amorphous Ga0.6Ba0.4O1.3/4H-SiC insulator-semiconductor interface by DFT-r2SCAN (remark: a learned potential made the glass) => density of the dielectric 4.870 g/cc, insulator ε_∞ 3.148
hexagonal MoC (11-20)/cubic Ni (111) stack by r2SCAN+rVV10 => work of separation (WoS) 4.31 J/m², shortest interatomic distance across the interface 1.89 Å, contact potential difference V_CPD -0.69 eV
Ti in place of Ni at the interface of NiSi(010) on Si(001), 0.84×10¹⁴ per cm² by DFT-r2SCAN (remark: another sort of site lies lower; an idealized interface; this method failed its lab check) => ΔE_seg (NiSi bulk → interface) -0.90 eV, dopant-induced shift of the electron Schottky barrier -0.01 eV
film of LaPb3 on 3C-SiC (001) by r2SCAN with HSE06 band edges (remark: this method failed its lab check) => electron Schottky barrier 0.44 eV, hole Schottky barrier 1.78 eV
Ag(111) on B-ended MoB2(0001) (rhombohedral MoB2 structure) by r2SCAN+rVV10 => interfacial cleavage energy 2.35 J/m², W_adh (upper limit 2 × metal surface energy) 2.35 J/m², contact angle (CA) 26 deg, interfacial separation 2.21 Å
P21/c La2SiO5(100) on Fm-3m SrCl2(110) by r2SCAN+rVV10 => work of separation (WoS) 0.71 J/m², shortest interatomic distance across the interface 2.47 Å, interface dipole potential -0.67 eV
Pd(001) on LiNbO3(11−20) (lithium niobate structure) by r2SCAN+rVV10 with HSE06 band edges => electron Schottky barrier 1.41 eV
hexagonal Pd2Si (0001)/hexagonal C (0001) stack by r2SCAN+rVV10 => work of separation (WoS) 0.54 J/m², shortest interatomic distance across the interface 3.02 Å, contact potential difference V_CPD 0.24 eV
film of NiBi2 on Si (110) by r2SCAN with HSE06 band edges (remark: this method failed its lab check) => electron Schottky barrier 0.46 eV, hole Schottky barrier 0.66 eV
PbZrO3/SrSnO3 on PbZrO3(001) by a dielectric-dependent hybrid+SOC (remark: this method failed a lab check: barrier for electrons) => CBM of SrSnO3 relative to PbZrO3 -0.959 eV
2D heterostructure MoxW1−xS2 (x = 0.5)/GeSe by r2SCAN+rVV10 with HSE06 band edges => CBM of Mo0.5W0.5S2 relative to GeSe -0.771 eV
tetragonal AlInAs2 (100) [zincblende (110)]/orthorhombic ThSe2 (100) interface by r2SCAN+rVV10 with HSE06 band edges => VBM of AlInAs2 relative to ThSe2 -0.08 eV, CBM of AlInAs2 relative to ThSe2 0.26 eV
P6/mmm TaB2(10-11) on P21/m ZrSe3(001) by r2SCAN+rVV10 => shortest interatomic distance across the interface 2.08 Å, interface dipole potential -0.44 eV
interface of BaxCa1−xHfO3 (x = 0.5) with SrxCa1−xZrO3 (x = 0.5), (001) orientation, at the in-plane lattice constant of Ba0.5Ca0.5HfO3 by a dielectric-dependent hybrid+SOC (remark: this method failed a lab check: barrier for electrons) => CBM of Sr0.5Ca0.5ZrO3 relative to Ba0.5Ca0.5HfO3 -0.054 eV
cubic Au (111)/monoclinic BaTi2O5 (001) stack by r2SCAN+rVV10 => shortest interatomic distance across the interface 2.86 Å, interface dipole potential 1.36 eV
cubic NbRh3 (111) on top of rhombohedral Te4O9 (0001) by r2SCAN+rVV10 with HSE06 band edges (remark: this method failed a lab check: a barrier's change between two metals on one substrate) => electron Schottky barrier 1.01 eV, hole Schottky barrier 2.61 eV
tetragonal SrGa4 (112)/orthorhombic BaTiO3 (100) stack by r2SCAN+rVV10 => shortest interatomic distance across the interface 1.98 Å, interface dipole potential -0.36 eV
interface of CdxMg1−xSe (x = 0.125) with InP, (110) orientation, at the in-plane lattice constant of InP by HSE06+SOC (remark: this method failed a lab check: barrier for electrons) => CBM of InP relative to Cd0.125Mg0.875Se -0.597 eV
I4mm BaSrTi2O6(100) [perovskite (110)] on Fd-3m MgAl2O4(110) by r2SCAN+rVV10 => work of separation (WoS) 2.75 J/m², shortest interatomic distance across the interface 1.82 Å
C2/m NbSb2(10-1) on P63/mmc Zr2N2S(0001) by r2SCAN+rVV10 with HSE06 band edges (remark: this method failed a lab check: a barrier's change between two metals on one substrate) => electron Schottky barrier 0.12 eV, hole Schottky barrier 1.31 eV
tetragonal CuGaTe2 (110)/tetragonal CuAlTe2 (110) interface by DFT-HSE06 (remark: this method missed its lab check) => CBM of CuGaTe2 relative to CuAlTe2 -0.66 eV
P-3m1 NiTe2(0001) on R-3 CrCl3(0001) by r2SCAN+rVV10 with HSE06 band edges (remark: this method failed a lab check: a barrier's change between two metals on one substrate) => electron Schottky barrier 0.65 eV, hole Schottky barrier 3.26 eV
orthorhombic Mo2C (101)/hexagonal Ho (0001) stack by r2SCAN+rVV10 => work of separation (WoS) 3.99 J/m², shortest interatomic distance across the interface 2.38 Å, contact potential difference V_CPD 0.92 eV
crystalline MoZr/amorphous ZrO2, with 7 O/nm² at the interface by r2SCAN with HSE06 band edges (remark: a learned potential made the glass; doubtful) => hole Schottky barrier 4.259 eV
amorphous Nb0.8La0.2O2.3/GaN insulator-semiconductor interface by r2SCAN with hybrid band edges (remark: a learned potential made the glass) => hole injection barrier 1.046 eV
2D heterostructure ZrNI/MgAl2Se4 by r2SCAN+rVV10 with HSE06 band edges => CBM of ZrNI relative to MgAl2Se4 -0.923 eV
cubic LaSb (100)/trigonal Te (10-10) stack by r2SCAN+rVV10 (remark: this method failed a lab check: work of separation) => work of separation (WoS) 0.63 J/m²
Zr2Ag on AlGaN2(10-10) by r2SCAN with HSE06 band edges (remark: this method failed its lab check) => electron Schottky barrier 1.16 eV, hole Schottky barrier 3.02 eV
crystalline Nb3Al/amorphous HfO2, with 7 O/nm² at the interface by r2SCAN with HSE06 band edges (remark: a learned potential made the glass; doubtful) => hole Schottky barrier 4.009 eV
Al3Pd on amorphous HfO2 by r2SCAN with HSE06 band edges (remark: a learned potential made the glass; doubtful) => hole Schottky barrier 4.398 eV
Fddd TiGe2(010) on Cmc21 Si2N2O(010) by r2SCAN+rVV10 (remark: this method failed a lab check: work of separation) => work of separation (WoS) 1.84 J/m²
crystalline ScVN2/amorphous HfO2, with 7 O/nm² at the interface by r2SCAN with HSE06 band edges (remark: a learned potential made the glass; doubtful) => hole Schottky barrier 2.811 eV